Crystal  Space group  Case  Theory  Remark  Result
Al2AgCuTe4  I-4  -  r2SCAN  -  shear modulus (Hill average) 21.98 GPa; Young's modulus (Hill average) 57.79 GPa; energy of mixing from CuAlTe2 and AgAlTe2 in the I-42d structure 6.939 meV/atom; Poisson's ratio (Hill average) 0.315; longitudinal speed of sound in a polycrystal 3.926 km/s; transverse speed of sound in a polycrystal 2.042 km/s
Nb6VPt  I4/mmm  (100) surface, 6.8 Å film  r2SCAN  -  density of states within about 0.2 eV of the Fermi level 1.129 states/eV per atom
CdHg3S2SeTe  Amm2  -  r2SCAN  -  mean distance from Hg to its 4 nearest neighbours 2.668 Å
CrSc2C2  C2/m  Sc-site Lu (4-fold site), 1 in 12  OFR2  doubtful: it includes the strain energy of another functional's geometry  substitution energy 0.21 eV